First-principles data

## BaInSnH (P3m1)
r²SCAN with independent particles and G0W0's gap, where absorption reaches 1 per μm results
threshold energy hν for an absorption coefficient of 1 per micron: 0.86 eV

## ZrBrCl4 (C2)
optB86b-vdW results
V/N: 32.2 Å3/atom

## NaSb3O4Cl2 (Amm2)
r²SCAN+rVV10 results
formation energy from the elements: -1.56 eV per atom

## Li2Ge2O5 (Ccc2)
DD-r²SCANH with spin-orbit coupling results
computed E_g: 7.51 eV

## orthorhombic AgNaSe (Pnma)
r²SCAN results
calculated density: 5.45 g/cm^3
energy above the lowest-energy combination of other phases: -22 meV atom⁻¹
cohesion energy: 2.91 eV per atom

## Li4Zn5Si3 (Pmm2)
r²SCAN+rVV10 results
calculated density: 4.24 g/cm^3
cohesion energy: 2.57 eV per atom
density of states at the Fermi energy: 0.207 per eV per atom

## orthorhombic HfGaS4Cl (Pmmn)
r²SCAN+rVV10 results
remark: or more
electron effective mass in the heaviest direction: 50 m₀
hole effective mass in the heaviest direction: 50 m₀

## Hf3Tc3ZnGe2 (P-62m)
isotropic Eliashberg theory in r²SCAN results
superconducting T_c within the isotropic approximation to Eliashberg theory: 3.4 K

## monoclinic PbHSeBr (C2/m)
optB86b-vdW results
magnetic moment per atom: 0.00 Bohr magnetons per atom

## AgPbO2 (C2/m)
r²SCAN results
static relative permittivity: 20.0

## Cd5Te4I2 (Cm)
r²SCAN results
CBM effective mass: 0.18 m₀

## rhombohedral Nb2LiNaO6 (R3)
r²SCAN results
ion-clamped dielectric constant: 4.77
min. optical phonon freq.: 138 cm-1
max. Gamma-point phonon frequency (incl. LO/TO splitting): 907 cm-1
width of the negative-permittivity region between 770 and 1250 cm⁻¹: 79 cm-1

## monoclinic WTiNa2O6 (P21/c)
r²SCAN results
remark: without LO-TO splitting
highest optical phonon frequency at Γ: 935 cm-1

## MgZrN2 (R-3m)
PBEsol results
V/N: 11.3 Å3/atom

## hexagonal PtCaP (P63/mmc)
r²SCAN results
V/N: 19.9 Å3/atom

## rhombohedral SnYAs2 (R-3m)
r²SCAN+rVV10 results
calculated density: 6.09 g/cm^3
energy above the lowest-energy combination of other phases: 196 meV atom⁻¹
cohesion energy: 4.25 eV per atom
density of states at the Fermi energy: 0.51 per eV per atom

## trigonal WSn2O6 (P3)
r²SCAN+rVV10, averaged at 300 K results
average effective mass of holes: 1.03 m₀

## monoclinic K2ClF6H (C2/m)
HSE06 results
formation energy from the elements: -1.77 eV per atom

## Rb2Ni3Se4 (Fmmm)
derived from perturbation theory for the dielectric response (r²SCAN) results
largest principal refractive index: 2.88
mean Born effective charge Z* of nickel: 0.02 e

## monoclinic WLiRbO4 (Pc)
HSE06 results
computed smallest valence-to-conduction band separation at the same k-point: 6.33 eV
computed band gap in the presence of spin-orbit coupling: 6.32 eV

## monoclinic TaOI2 (C2/m)
an independent-particle absorption spectrum (r²SCAN, shifted to HSE06's gap) results
remark: by direct transitions alone, 0.53 eV above the indirect gap
threshold energy hν for an absorption coefficient of 1 per micron: 2.20 eV

## trigonal ScBr2 (P-3m1)
r²SCAN+rVV10 results
V/N: 26.1 Å3/atom

## NaHgIn2 (P4/mmm)
r²SCAN results
magnetic moment per atom: 0.00 Bohr magnetons per atom

## Mg4Nb2O9 (P-3c1)
HSE06 results
computed E_g: 5.38 eV